First-principles data

HSE06 gives polar orthorhombic (Pca21) HfO2 with Sr on 6.25% of the cation sites and Ta on 12.5% of the cation sites (stress-free, one quasi-random Hf26Ta4Sr2O64 cell) (remark: not checked against measurements) a mean optical dielectric constant of 4.45.
r2SCAN+rVV10 gives polar o-ZrO2 with 12.5% of the cations replaced by Ho and 3.12% of the O sites left vacant as compensation (stress-free, Zr28Ho4O62 SQS supercell, one configuration) (remark: not checked against measurements; a more distorted form of the stress-free polar phase is lower) a mean optical dielectric constant of 4.87.
r2SCAN gives tetragonal (P42/nmc) Hf0.5Zr0.5O2 with Mg on 6.25% of the cation sites and compensating vacancies on 3.12% of the O sites (clamped to the polar phase's (111) plane at -2% biaxial strain, in its own lowest orientation, one quasi-random Hf15Zr15Mg2O62 cell) (remark: not checked against measurements; the tetragonal cell is distorted, and is tetragonal only on average) a mean optical dielectric constant of 4.71.
LDA gives monoclinic (P21/c) Hf0.5Zr0.5O2 with Sc on 6.25% of cation sites and H on 3.12% of anion sites (stress-free, Hf15Zr15Sc2O62H2 SQS supercell, one configuration) (remark: not checked against measurements) a mean optical dielectric constant of 5.13.
PBEsol gives P21/c Hf0.5Zr0.5O2 with 18.8% of the cations replaced by Ho, charge-balanced by O vacancies at 4.69% site concentration (stress-free, Hf13Zr13Ho6O61 SQS supercell, one configuration) (remark: not checked against measurements) a mean optical dielectric constant of 4.89.
PBEsol predicts that polar orthorhombic Hf0.75Zr0.25O2 (space group 29) with a cation-site Ge fraction of 3.12% (stress-free, Hf23Zr8GeO64 SQS supercell, one configuration) (remark: not checked against measurements) has a mean optical dielectric constant of 5.22.
r2SCAN+rVV10 gives tetragonal (P42/nmc) ZrO2 with Al on 12.5% of the cation sites and compensating vacancies on 3.12% of the O sites, with the dopants clustered on neighbouring sites (stress-free, Zr28Al4O62 cell) (remark: not checked against measurements) a mean optical dielectric constant of 4.80.
HSE06 gives O-deficient, C-doped tetragonal HfO2 (P42/nmc) with 1.56% C on anion sites and 1.56% compensating vacancies on O sites (no external stress, supercell composition Hf32CO62) (remark: not checked against measurements; the tetragonal cell is distorted, and is tetragonal only on average; the cell is held, and may deform if free) a mean optical dielectric constant of 4.53.
HSE06 predicts that monoclinic (P21/c) ZrO2 with Al on 3.12% of cation sites and H on 1.56% of anion sites (stress-free, Zr31AlO63H SQS supercell, one configuration) (remark: not checked against measurements) has a mean optical dielectric constant of 4.48.
r2SCAN predicts that Pca2₁ Hf0.5Zr0.5O2 with 6.25% Sc on cation sites and 3.12% Cl on anion sites (stress-free, Hf15Zr15Sc2O62Cl2 SQS supercell, one configuration) (remark: not checked against measurements) has a mean optical dielectric constant of 4.91.
r2SCAN+rVV10 gives monoclinic (P21/c) ZrO2 with La on 3.12% of the cation sites and H on 1.56% of the anion sites (stress-free, one quasi-random Zr31LaO63H cell) (remark: not checked against measurements) a mean optical dielectric constant of 4.90.
LDA gives Tb-doped tetragonal (P42/nmc) ZrO2 with Tb on 12.5% of cation sites and compensating vacancies on 3.12% of O sites (stress-free, Zr28Tb4O62 SQS supercell, one configuration) (remark: not checked against measurements) a mean optical dielectric constant of 5.43.
PBEsol predicts that monoclinic (P21/c) ZrO2 with C on 1.56% of the anion sites and compensating vacancies on 1.56% of the O sites (stress-free, Zr32CO62 cell) (remark: not checked against measurements) has a mean optical dielectric constant of 5.44.
r2SCAN+rVV10 predicts that polar o-HfO2 with 18.8% of the cations replaced by Ho and 4.69% of the O sites left vacant as compensation (stress-free, Hf26Ho6O61 SQS supercell, one configuration) (remark: not checked against measurements; the polar phase is strongly distorted) has a mean optical dielectric constant of 4.57.
PBEsol predicts that monoclinic (P21/c) Hf0.5Zr0.5O2 with Gd on 6.25% and Si on 3.12% of cation sites and compensating vacancies on 1.56% of O sites (stress-free, Zr15Hf14Gd2SiO63 SQS supercell, one configuration) (remark: not checked against measurements) has a mean optical dielectric constant of 4.99.
LDA gives Sr+Mo co-substituted HfO2 with the tetragonal P42/nmc structure (cation-site fractions: 3.12% Sr, 3.12% Mo) (stress-free, Hf30SrMoO64 SQS supercell, one configuration) (remark: not checked against measurements; the cell is held, and may deform if free) a mean optical dielectric constant of 5.26.
PBEsol predicts that monoclinic (P21/c) HfO2 with Al on 3.12% of cation sites and H on 1.56% of anion sites (stress-free, Hf31AlO63H SQS supercell, one configuration) (remark: not checked against measurements) has a mean optical dielectric constant of 4.91.